Calculated properties

Calculations on a 2D sheet of Bi2ZnF12 with HSE06 yield a calculated maximum bandgap in the neighbourhood of the Fermi energy of 4.875 eV and a calculated E_gap (HOMO-LUMO) of 4.421 eV. With rVV10, we obtain for the point defect P(O) in germanium(II) oxide (GeO) (space group No. 29) (1 out of 16) a calculated maximum bandgap in the neighbourhood of the Fermi energy of 1.113 eV and a calculated E_gap (HOMO-LUMO) of 0.197 eV.